When the reaction SiCH3* → CH3* + Si* on Si-terminated NiSi2(111) precovered with 5.2 CH3 per nm² (supercell area of 1.15 nm²) is calculated with harmonic transition-state theory on rev-vdW-DF2 (remark: this method missed its lab check on clean surfaces' barriers), the log10 of the forward rate constant in s⁻¹ (200 °C) is 2.0, the log10 of the forward rate constant in s⁻¹ (300 °C) is 3.9, the log10 of the forward rate constant in s⁻¹ (400 °C) is 5.3 and the log10 of the backward rate constant in s⁻¹ (300 °C, per site at unit coverages) is 2.4.
We ran r²SCAN molecular dynamics on one impact of a neutral 35 eV Ar atom on unpassivated a-Al2O3 (0° incidence, aimed 0.1 Å from the midpoint of the widest opening between the uppermost atoms, line of flight 0.60 Å from an O atom lying 1.6 Å beneath the top and 1.78 Å from an Al atom lying 1.7 Å beneath the top, T_slab = 0 K) (remark: not checked against measurements; one trajectory, not a mean; a learned potential made the glass) and found that its kinetic energy of the reflected Ar is 2.91 eV, its share of its energy that the reflected Ar keeps is 8.3 %, its exit angle of the reflected Ar (from the normal) is 21 degrees and its scattering angle of the reflected Ar (from its incident direction) is 159 degrees.
When gaseous NbF4(OiPr) (name: tetrafluoro(isopropoxo)niobium) is calculated with binary-encounter-Bethe (BEB) theory on Hartree-Fock orbitals with an ωB97M-V threshold (remark: not checked against measurements), the total electron-impact ionization cross section at 100 eV is 15.0 Å², the total electron-impact ionization cross section at 200 eV is 13.3 Å², the total electron-impact ionization cross section at 500 eV is 8.55 Å² and the total electron-impact ionization cross section at 1000 eV is 5.37 Å².
We ran r²SCAN+rVV10 on an N atom (bonded to 2 H and C, and to Si of the surface) of intact adsorbed aniline on adsorbate-free (100) surface of Si0.5Ge0.5 with p(2×2)-ordered tilted dimers (adsorbed at an areal density of 0.82/nm²) (remark: one random arrangement of the alloy) and found that its bond length N-H is 1.02 Å, its bond length N-C is 1.46 Å, its bond length N-Si (to the surface) is 1.98 Å and its height above the adsorbate-free surface's top heavy atom is 1.1 Å.
When Pd diffusion along the Cu(111)/Ti-terminated TiN(111) coincidence interface (domain-matched at 4:3 surface unit cells, 30° twist, TiN carrying strains of -2.4% and -2.4%) is calculated with RPBE (remark: the same calculation in r2SCAN missed its lab check; an idealized interface), the migration barrier of the pair of substitutional Pd and a vacancy on Cu sites (along [-101]) is 0.53 eV and the migration barrier of the pair of substitutional Pd and a vacancy on Cu sites (along [1-21]) is 0.53 eV.
We ran ωB97X-V on the reactant complex of the gas-phase protonolysis Ni(acac)2 + HN(CH3)2 → Ni(N(CH3)2)(acac) + Hacac (triplet; Hacac: acetylacetone (enol), acac: acetylacetonate) and found that its total Hirshfeld charge on the first reactant's atoms is -0.22 e and its net spin population on the first reactant's atoms is 1.93.
When gaseous Fe(tmeda)(C6H14N3)2 (C6H14N3 has SMILES CC[N-]N=NC(C)(C)C) (from the crystal with space group Pna21, 4 formula units per primitive cell, an ordered model of a disordered crystal) is calculated with r²SCAN on an unrelaxed geometry taken from a crystal, the energy of the S = 1 state relative to the S = 2 state is 84 kJ/mol and the energy of the S = 0 state relative to the S = 2 state is 89 kJ/mol.
We ran transition-state theory on r²SCAN+rVV10 with PBEsol's prefactor on a single Rh atom adsorbed at the B step edge (triangular microfacet) of Hf(0001) (remark: this method missed its lab check on barriers; the slab's magnetism may be an artefact) and found that its rate per path of hopping along the step's foot (25 °C) is 5.1e+09 s⁻¹, its rate per path of hopping along the step's foot (100 °C) is 1.7e+10 s⁻¹ and its rate per path of hopping along the step's foot (250 °C) is 6.3e+10 s⁻¹.